## P2Se3 (diphosphorus triselenide) (P21/c, monoclinic), 2D form, 1 layer
DFT-LDA results
E_vac − E_VBM: 5.35 eV

## Si3N4 (silicon nitride), (0001)-cut slab, about 7 Å thick, with Sb for the outermost N
GGA-PBEsol results
E_vac − E_VBM: 5.25 eV

## (110)-oriented zircon-type lutetium phosphate surface (I41/amd, tetragonal), 4.8 Å film
GGA-PBEsol results
E_vac − E_VBM: 7.54 eV

## (100)-oriented SnPb2S3 surface (Immm, orthorhombic), 8.3 Å film
DFT-LDA results
E_vac − E_VBM: 4.64 eV